Calculated properties

At the PBEsol level, Ti₃Mo₃Sb₂ (R32) (remark: without LO-TO splitting) shows a highest optical phonon frequency at Γ of 275 cm^-1. According to HSE06, HfZrNb2Ge2 (I4mm) (remark: without LO-TO splitting) has a highest optical phonon frequency at Γ of 294 cm^-1. At the HSE06 level, KNO2 (C2) (remark: without LO-TO splitting) shows a highest optical phonon frequency at Γ of 1429 cm^-1. According to HSE06, CaIrSn (P4/nmm) (+3% biaxial strain in the (001) plane) (remark: without LO-TO splitting) has a highest optical phonon frequency at Γ of 211 cm^-1. At the PET-OMAD-S (machine-learned potential) level, Ca₆Mg₂N (Fm3̄m) (remark: without LO-TO splitting) shows a highest optical phonon frequency at Γ of 345 cm^-1. According to PBEsol, NiAg₈ (I4/mmm) (remark: without LO-TO splitting) has a highest optical phonon frequency at Γ of 176 cm^-1. At the GFN1-xTB (tight binding) level, InGaN2 (P3m1) (-2% uniaxial strain along [0001]) (remark: without LO-TO splitting) shows a highest optical phonon frequency at Γ of 478 cm^-1. According to HSE06, LaBiAl2O6 (Imm2) (+1.5% uniaxial strain along [100]) (remark: without LO-TO splitting) has a highest optical phonon frequency at Γ of 766 cm^-1. At the HSE06 level, MgAg₂SiTe₄ (I4̄2m) (-1% equibiaxial strain in (100)) (remark: without LO-TO splitting) shows a highest optical phonon frequency at Γ of 364 cm^-1. At the PBEsol+D3(BJ) level, CsGeO₆I (P312) (same cell size and shape as RbGeO₆I) (remark: without LO-TO splitting) shows a highest optical phonon frequency at Γ of 710 cm^-1. According to PBEsol, Ba4Zn2Sb3P (Cm) (remark: without LO-TO splitting) has a highest optical phonon frequency at Γ of 244 cm^-1. According to HSE06+D3(BJ), TiSnPtS₆ (R3) (+1.2% equibiaxial strain in (0001)) (remark: without LO-TO splitting) has a highest optical phonon frequency at Γ of 343 cm^-1. According to rVV10, MoTaSnSe₆ (P3m1) (remark: without LO-TO splitting) has a highest optical phonon frequency at Γ of 260 cm^-1. According to PBEsol, Na₃Sr₃AsSb₂ (P6̄2m) (pressure: 3 GPa) (remark: without LO-TO splitting) has a highest optical phonon frequency at Γ of 225 cm^-1. At the PBEsol level, La₄N₂S₃ (C2/c) (under uniaxial strain of +1.5% in the [010] direction) (remark: without LO-TO splitting) shows a highest optical phonon frequency at Γ of 534 cm^-1. According to MACE-MPA-0 (machine-learned potential), Sn2Pb3Se2Te3 (R3m) (-2.4% uniaxial strain along [1-100], other dimensions held) (remark: without LO-TO splitting) has a highest optical phonon frequency at Γ of 155 cm^-1. According to r²SCAN, Ti3Cu4 (I4/mmm) (+1% biaxial strain in the (001) plane) (remark: without LO-TO splitting) has a highest optical phonon frequency at Γ of 318 cm^-1. According to r²SCAN, SrMgPtGe₂ (I4̄m2) (+2.25% (001) biaxial strain, out-of-plane dimension fixed) (remark: without LO-TO splitting) has a highest optical phonon frequency at Γ of 276 cm^-1. According to PET-MAD-S 1.6 (machine-learned potential), Hf₂ZrRuN₄ (P6̄m2) (remark: without LO-TO splitting) has a highest optical phonon frequency at Γ of 643 cm^-1. At the vdW-DF2 level, LaAuOS (Cmme) (remark: without LO-TO splitting) shows a highest optical phonon frequency at Γ of 415 cm^-1. At the MACE-MPA-0 (machine-learned potential) level, V2Pt3 (I4/mmm) (remark: without LO-TO splitting) shows a highest optical phonon frequency at Γ of 266 cm^-1. According to r2SCAN+D3(BJ), KGeO6I (P312) (+1.2% uniaxial strain along [1-100]) (remark: without LO-TO splitting) has a highest optical phonon frequency at Γ of 721 cm^-1. At the PBEsol level, ZnGeO₃ ilmenite (+3% equibiaxial strain in (112̄0)) (remark: doubtful: a label or description may not fit the structure that was computed; without LO-TO splitting) shows a highest optical phonon frequency at Γ of 714 cm^-1. According to HSE06, CaPd₂Zn₂ (I4/mmm) (remark: without LO-TO splitting) has a highest optical phonon frequency at Γ of 183 cm^-1.